Calculated properties

Fe(Hf) substitutional point defect at the 180° domain wall with (010) wall plane in FE orthorhombic Pca2_1 Hf$_{0.5}$Zr$_{0.5}$O$_2$ (with the tetragonal pattern reversed and the polar layers in register, which is locally Pbca, cations ordered in planes that alternate along c, charge -1, defect at (0, 0, 0) of the non-polar parent's cell, one defect per 53 Å² of wall) was studied in r2SCAN+rVV10, where its shortest bond distance around Fe at the energetically preferred domain-wall site equals 1.97 Å, its Bader charge of Fe at its most stable site at the domain wall equals 1.89 e, its magnetic moment of Fe (at its best place at the wall) equals 4.13 μB, its shortest bond length of Fe in the energetically favored domain equals 1.96 Å, its Bader charge of Fe in its preferred domain equals 1.89 e and its magnetic moment of Fe (in its preferred domain) equals 4.13 μB.